First-principles data

When Sr$_{2}$RhMoO$_{6}$ in I4/m, No. 87 is calculated with r2SCAN+U, the E$_{form}$ is -2.36 eV/atom.

We ran HSE06 hybrid DFT on Y3CNS in P3m1 and found that its E$_{form}$ is -1.52 eV/atom.

We ran HSE06 hybrid DFT on Li3Y3Se2O12 in Ia-3d and found that its E$_{form}$ is -2.20 eV/atom.

When PtAuInBi in Pmm2, No. 25 is calculated with r2SCAN meta-GGA, the E$_{form}$ is -0.30 eV/atom.